Simulation summary

Formula & Case & Functional & Remark & Result \\
\hline
gaseous Me2SO2 & name: dimethyl sulfone & binary-encounter-Bethe (BEB) theory on Hartree-Fock orbitals with an ωB97M-V threshold & not checked against measurements & electron-impact TICS at 12 eV 0.0913 Å²; electron-impact TICS at 15 eV 0.571 Å²; electron-impact TICS at 20 eV 2.28 Å²; electron-impact TICS at 30 eV 5.71 Å²; electron-impact TICS at 50 eV 9.10 Å²; electron-impact TICS at 70 eV 10.2 Å² \\
bare Si(001)-2×1 & band of the umbrella of SiH3 bonded to Ge (one mode per cell) at the reacting site after the step SiH4(g) → SiH3* + H* (at neighbouring atoms of two dimers in one row (bare Ge and bare Ge)), supercell cross-section 2.4 nm² & rev-vdW-DF2 & the product may have lower forms & ν̃_harm 821 cm-1 \\
aqueous oxidation of the Si-H bond of SiH-H on an edge of a ten-atom cage cut from silicon and capped with H, as on a (100) face (a cluster model of silicon) by peracetic acid & with 3 extra explicit solvent waters and 1 molar etchant, an alternative (concerted oxidation) to the lowest-lying pathway found & ωB97M-V/C-PCM//B3LYP-D4 & this method missed its lab check; probably too high, as this functional overestimates saddles with a long O-O bond & ΔG‡ at 25 °C (maximum rise in G from the reactants or any prior minimum) 157.7 kJ/mol \\
atomic iodine overlayer on the silicon-terminated (210) face of TiSi (unit cell with b < c < a) & cell cross-section 0.97 nm^2 & optB88-vdW//rev-vdW-DF2 & not checked against measurements & mean energy of formation per adsorbate from I2(g) at 1.0 per nm² -1.60 eV; mean energy of formation per adsorbate from I2(g) at 3.1 per nm² -1.65 eV; mean energy of formation per adsorbate from I2(g) at 4.1 per nm² -1.67 eV; mean energy of formation per adsorbate from I2(g) at 5.1 per nm² -1.58 eV; mean energy of formation per adsorbate from I2(g) at 6.2 per nm² -1.52 eV; mean energy of formation per adsorbate from I2(g) at 7.2 per nm² -1.47 eV \\
formation of [ScF$_{6}$]³⁻ and H$_{2}$O from [ScF$_{5}$(H$_{2}$O)]²⁻ and F⁻ in aqueous solution & - & ωB97M-V/SMD//B3LYP-D4 with no outer waters & this method missed its lab check; the method's mean absolute error on like measurements is 8.1 log units & binding constant expressed as log10 K at 25 °C 7.6; standard Gibbs free energy of reaction at 25 °C -43.3 kJ/mol \\
amorphous In-Ga oxide (In:Ga = 1:1) & Ga atom (bonded to 5 O; to 4 O without the defect; 3.80 Å from the defect) at an O vacancy holding one H (charge +1; as H on metal; the missing O was bonded to 2 In and 1 Ga; nearest metals In at 1.8 Å, In at 2.0 Å, Ga at 2.8 Å, In at 3.6 Å and Ga at 3.7 Å) & r²SCAN & such values missed their lab check; a learned potential made the glass; includes a lasting rearrangement of the glass & ⁷¹Ga quadrupolar coupling constant C_Q 18.0 MHz; EFG tensor asymmetry 0.70 \\
reaction TiCpCl3* + SiH3* → TiCpCl2* + SiH3Cl* on Si-terminated C54-TiSi2(111) & - & harmonic transition-state theory on RPBE//rev-vdW-DF2 & a pose with a barely broken bond is lower; only an estimate, as no saddle converged & log10 k$_{b}$ (s⁻¹ per site, unit coverages) at 300 °C 4.9 \\
Ga adatom on freestanding 1H-MoS$_{2}$ (monolayer) with one Mo atom substituted by Nb & - & r²SCAN+rVV10 & this method missed its lab check & E$_{b}$ at the lowest-energy site, relative to the free atom (positive = bound) 3.33 eV; energy at the penetration transition state, referenced to the free atom 2.83 eV; energy change on moving one Ga atom from the bulk to its most stable site -0.30 eV; transition-state energy for passing through the sheet, relative to bulk Ga 5.86 eV; energy change from an adatom on the pristine sheet to the most stable site -1.92 eV; energy at the through-sheet saddle point with respect to an adatom on the defect-free sheet 4.25 eV \\